Simulation summary

When SnP$_{2}$O$_{7}$ (space group P2$_{1}$/c) is calculated with r²SCAN shifted to the HSE06 gap, the direct optical absorption onset E$_{onset}$ at 1 μm⁻¹ is 6.95 eV, the calculated offset of the absorption onset above the band gap is 0.70 eV, the direct optical absorption onset E$_{onset}$ at 10 μm⁻¹ is 7.34 eV, the linear absorption coefficient (direct transitions, 589 nm) is 0.00 per μm and the theoretical maximum power conversion efficiency of a 0.5 μm thick solar cell from direct absorption is 0.0 %.
When K$_{2}$Ge$_{4}$O$_{7}$ (space group P$\bar{3}$m1) is calculated with r²SCAN shifted to the HSE06 gap, the direct optical absorption onset E$_{onset}$ at 1 μm⁻¹ is 4.67 eV, the calculated offset of the absorption onset above the band gap is 0.31 eV, the direct optical absorption onset E$_{onset}$ at 10 μm⁻¹ is 4.77 eV, the linear absorption coefficient (direct transitions, 589 nm) is 0.00 per μm and the theoretical maximum power conversion efficiency of a 0.5 μm thick solar cell from direct absorption is 0.0 %.
We ran r²SCAN shifted to the HSE06 gap on MgPdCm$_{2}$O$_{6}$ (space group P2$_{1}$/c) and found that its direct optical absorption onset E$_{onset}$ at 1 μm⁻¹ is 3.29 eV, its calculated offset of the absorption onset above the band gap is 0.10 eV, its direct optical absorption onset E$_{onset}$ at 10 μm⁻¹ is 3.48 eV, its linear absorption coefficient (direct transitions, 589 nm) is 0.00 per μm and its theoretical maximum power conversion efficiency of a 0.5 μm thick solar cell from direct absorption is 2.3 %.
We ran r²SCAN+rVV10 shifted to the HSE06 gap on C$_{10}$H$_{4}$F$_{2}$ (space group P2$_{1}$/c) and found that its direct optical absorption onset E$_{onset}$ at 1 μm⁻¹ is 3.68 eV, its calculated offset of the absorption onset above the band gap is 0.00 eV, its direct optical absorption onset E$_{onset}$ at 10 μm⁻¹ is 3.75 eV, its linear absorption coefficient (direct transitions, 589 nm) is 0.00 per μm and its theoretical maximum power conversion efficiency of a 0.5 μm thick solar cell from direct absorption is 0.6 %.
When K3ScCl6 (space group P21/c) is calculated with r²SCAN+rVV10 shifted to the HSE06 gap, the direct optical absorption onset E$_{onset}$ at 1 μm⁻¹ is 5.72 eV, the calculated offset of the absorption onset above the band gap is 0.12 eV, the direct optical absorption onset E$_{onset}$ at 10 μm⁻¹ is 5.87 eV, the linear absorption coefficient (direct transitions, 589 nm) is 0.00 per μm and the theoretical maximum power conversion efficiency of a 0.5 μm thick solar cell from direct absorption is 0.0 %.
We ran r²SCAN shifted to the HSE06 gap on GdInO$_{3}$ (space group Pnma) and found that its direct optical absorption onset E$_{onset}$ at 1 μm⁻¹ is 4.67 eV, its calculated offset of the absorption onset above the band gap is 0.44 eV, its direct optical absorption onset E$_{onset}$ at 10 μm⁻¹ is 5.30 eV, its linear absorption coefficient (direct transitions, 589 nm) is 0.00 per μm and its theoretical maximum power conversion efficiency of a 0.5 μm thick solar cell from direct absorption is 0.0 %.
We ran r²SCAN+rVV10 shifted to the HSE06 gap on Cs5H3At2 (space group C2/m) and found that its direct optical absorption onset E$_{onset}$ at 1 μm⁻¹ is 3.81 eV, its calculated offset of the absorption onset above the band gap is 0.14 eV, its direct optical absorption onset E$_{onset}$ at 10 μm⁻¹ is 4.31 eV, its linear absorption coefficient (direct transitions, 589 nm) is 0.00 per μm and its theoretical maximum power conversion efficiency of a 0.5 μm thick solar cell from direct absorption is 0.2 %.
When Al$_{2}$VCl$_{8}$ (space group C2/c) is calculated with r²SCAN+U+rVV10 shifted to the HSE06 gap, the direct optical absorption onset E$_{onset}$ at 1 μm⁻¹ is 5.55 eV, the calculated offset of the absorption onset above the band gap is 0.94 eV, the direct optical absorption onset E$_{onset}$ at 10 μm⁻¹ is 6.54 eV, the linear absorption coefficient (direct transitions, 589 nm) is 0.00 per μm and the theoretical maximum power conversion efficiency of a 0.5 μm thick solar cell from direct absorption is 0.0 %.